DFT results

| Formula | Functional | Remark | E$_{m}$ of the substitutional Mg–Al vacancy pair along [001] [eV] | E$_{m}$ of the substitutional Mg–Al vacancy pair along [1$\bar{3}$0] [eV] | E$_{m}$ of the Mg interstitial/interstitialcy along [001] [eV] | E$_{m}$ of the Mg interstitial/interstitialcy along [1$\bar{3}$0] [eV] |
|---|---|---|---|---|---|---|
| Mg diffusion along the Σ5 (310)[001] symmetric tilt grain boundary in fcc Al | r2SCAN meta-GGA | this method missed its lab check | 0.86 | 1.04 | 1.03 | 1.19 |